Simulation summary

r2SCAN meta-GGA predicts that ScMg2Al [Pmmm] has an interband ε2 (3 eV) of 12 and an interband ε2 (5 eV) of 7.2.
r2SCAN meta-GGA gives HfPd3Au2 [Cmmm] an interband ε2 (0.5 eV) of 22, an interband ε2 (0.75 eV) of 20, an interband ε2 (1 eV) of 22, an interband ε2 (1.25 eV) of 27, an interband ε2 (1.5 eV) of 25 and an interband ε2 (2 eV) of 23.
r2SCAN meta-GGA gives HfZr4N [C2/c] an interband ε2 (3 eV) of 13 and an interband ε2 (5 eV) of 7.7.
r2SCAN meta-GGA gives TiNbMo2 [P4/mmm] an interband ε2 (0.5 eV) of 76, an interband ε2 (0.75 eV) of 44, an interband ε2 (1 eV) of 30, an interband ε2 (1.25 eV) of 26, an interband ε2 (1.5 eV) of 20 and an interband ε2 (2 eV) of 20.
r2SCAN meta-GGA predicts that La2AgZn4Si3 [P-4m2] has an interband ε2 (0.5 eV) of 34, an interband ε2 (0.75 eV) of 33, an interband ε2 (1 eV) of 36, an interband ε2 (1.25 eV) of 29, an interband ε2 (1.5 eV) of 26 and an interband ε2 (2 eV) of 24.
r2SCAN meta-GGA gives Sc2Ag2Ga3 [Cmcm] an interband ε2 (3 eV) of 12 and an interband ε2 (5 eV) of 9.1.
r2SCAN meta-GGA gives LaRhAgGa2 [P4/nmm] an interband ε2 (3 eV) of 9.6 and an interband ε2 (5 eV) of 6.3.
r2SCAN meta-GGA predicts that Sc2HfZr [Pmm2] has an interband ε2 (0.5 eV) of 78, an interband ε2 (0.75 eV) of 61, an interband ε2 (1 eV) of 43, an interband ε2 (1.25 eV) of 33, an interband ε2 (1.5 eV) of 24 and an interband ε2 (2 eV) of 15.
r2SCAN meta-GGA predicts that Ca2Au3In4Ge2 [Cmmm] has an interband ε2 (3 eV) of 13 and an interband ε2 (5 eV) of 4.5.
r2SCAN meta-GGA predicts that Mg2Ir2Zn3 [C2/m] has an interband ε2 (3 eV) of 9.8 and an interband ε2 (5 eV) of 6.8.
r2SCAN meta-GGA gives Au2Zn2Sn [P4/mbm] an interband ε2 (3 eV) of 7.1 and an interband ε2 (5 eV) of 3.6.
r2SCAN meta-GGA predicts that Zr6Sn2O [P4/mnc] has an interband ε2 (0.5 eV) of 51, an interband ε2 (0.75 eV) of 55, an interband ε2 (1 eV) of 48, an interband ε2 (1.25 eV) of 38, an interband ε2 (1.5 eV) of 29 and an interband ε2 (2 eV) of 16.
r2SCAN meta-GGA gives LaIrCd [Cmcm] an interband ε2 (0.5 eV) of 32, an interband ε2 (0.75 eV) of 38, an interband ε2 (1 eV) of 43, an interband ε2 (1.25 eV) of 32, an interband ε2 (1.5 eV) of 24 and an interband ε2 (2 eV) of 20.
r2SCAN meta-GGA predicts that TaRhGa [P63/mmc] has an interband ε2 (0.5 eV) of 31, an interband ε2 (0.75 eV) of 15, an interband ε2 (1 eV) of 24, an interband ε2 (1.25 eV) of 46, an interband ε2 (1.5 eV) of 38 and an interband ε2 (2 eV) of 19.
r2SCAN meta-GGA gives CaLa3Rh8 [R3m] an interband ε2 (3 eV) of 17 and an interband ε2 (5 eV) of 8.8.
r2SCAN meta-GGA gives La2Pd4AuP3 [P-4m2] an interband ε2 (0.5 eV) of 58, an interband ε2 (0.75 eV) of 27, an interband ε2 (1 eV) of 22, an interband ε2 (1.25 eV) of 19, an interband ε2 (1.5 eV) of 18 and an interband ε2 (2 eV) of 11.